When ordered Mo0.5W0.5Se3 (space group P4/n, No. 85) is calculated with HSE06, the calculated Eg^dir is 1.322 eV.